Calculations on a (11-20) slab of Cd1 Cl6 Cs1 Tl1 in P312, #149 (thickness t = 6.8 Å) with r2SCAN+D3(BJ)-ATM yield a surface energy γ of 0.18 J/m2.
Calculations on ordered Mg0.5Cd0.5Te in Cm, #8 with r²SCAN yield an electron band mass of 0.16 m₀.